First-principles data

* CoCuIn8Ni2 (P422): PBEsol (remark: without LO-TO splitting) highest optical phonon frequency at Γ 206 cm⁻¹
* ThSi2-type Si2Y (I41/amd): PBEsol formation energy from the elements -0.63 eV per atom
* Fe4RuV5 (P4/mmm): PBEsol calculated density 8.148 g/cm3, average nearest-neighbor distance ⟨dNN⟩ 2.468 Å, a-axis length 2.881 Å, lattice parameter c 14.22 Å, mean distance between the V site and its first-shell neighbors 2.581 Å
* FeGa2MnNi4 (P4/mmm), +2% uniaxial deformation along [001]: r²SCAN a-axis length 3.775 Å, lattice parameter c 6.650 Å, calculated density 8.499 g/cm3, average nearest-neighbor distance ⟨dNN⟩ 2.502 Å, min. Mn–1NN distance 2.542 Å, largest Mn–ligand distance in the first coordination shell 2.669 Å
* GaSiSnY (P4/mmm), +3% biaxial strain parallel to (110): r²SCAN near-Fermi-level density of states (DOS, window half-width ≈ 0.2 eV) 0.397 states/eV per atom, ΔE vs. the undeformed cell 15.29 meV/atom, average of the two in-plane principal stresses (tension taken as positive) 3.687 GPa
* GdAgO2 (P63/mmc): PBEsol volume 16.8 Å³ per atom
* BRu (P-6m2), pressure: 6 GPa: HSE12s near-Fermi-level density of states (DOS, window half-width ≈ 0.2 eV) 0.193 states/eV per atom, average Fermi velocity 9.412 10⁵ m/s
* BiS2SnY4 (P2/m): PBEsol Debye temperature (elastic) 266.2 K